CuGeBiTe (R3m)
functional: SevenNet-0 (machine-learned potential)
compression modulus: 46 GPa